DFT results

r2SCAN molecular dynamics run on pristine Pt(111), one impact of a neutral 14.3 eV Xe atom, incidence angle 45° from the surface normal, impact parameters 0.97 and 1.34 Å to two top-layer Pt atoms, slab at 0 K, depth measured from the topmost host atom, positive inward (remark: one trajectory, not a mean) finished: depth of the incident particle at 1.3 fs = -4.26 Å, depth of the incident particle at 16.5 fs = -3.77 Å, depth of the incident particle at 30.6 fs = -3.30 Å, depth of the incident particle at 44.7 fs = -2.84 Å, depth of the incident particle at 59 fs = -2.39 Å, depth of the incident particle at 73.8 fs = -1.96 Å
r2SCAN molecular dynamics run on bare Si(100), with buckled dimers (p(2×2)), one impact of a neutral 25 eV Ar atom, incident along the normal, on a line that passes 1.31 Å from Si 0.7 Å below the top and 0.90 Å from Si 1.4 Å below the top, slab at 0 K, depths below the host's highest atom, negative above it (remark: one trajectory, not a mean) finished: depth of the incident particle at 1.2 fs = -2.82 Å, depth of the incident particle at 7.1 fs = -2.17 Å, depth of the incident particle at 13 fs = -1.52 Å, depth of the incident particle at 19.1 fs = -0.87 Å, depth of the incident particle at 25.9 fs = -0.24 Å, depth of the incident particle at 27.5 fs = -0.11 Å
r2SCAN molecular dynamics run on bare W(100), one impact of a neutral 8 eV He atom, incident along the normal, on a line that passes 0.35 Å from W 1.5 Å below the top and 1.87 Å from W 3.1 Å below the top, slab at 0 K, depths below the host's highest atom, negative above it (remark: one trajectory, not a mean) finished: depth of the incident particle at 0.7 fs = -2.77 Å, depth of the incident particle at 4 fs = -2.12 Å, depth of the incident particle at 7.5 fs = -1.47 Å, depth of the incident particle at 11.1 fs = -0.83 Å, depth of the incident particle at 15.2 fs = -0.19 Å, depth of the incident particle at 20 fs = 0.28 Å
r2SCAN molecular dynamics run on (0001) plane of graphite, one impact of a neutral 48 eV Ar atom, incident at 90° to the surface plane, undeflected path 0.08 Å from one C and 1.36 Å from a second, both in the topmost layer, target temperature 0 K, depth increasing inward from the highest host atom (remark: one trajectory, not a mean) finished: depth of the incident particle at 38.5 fs = -0.15 Å, depth of the incident particle at 80.7 fs = -0.20 Å, depth of the incident particle at 93.7 fs = -0.77 Å, depth of the incident particle at 105.2 fs = -1.47 Å, depth of the incident particle at 125.3 fs = -2.76 Å, depth of the incident particle at 135.3 fs = -3.41 Å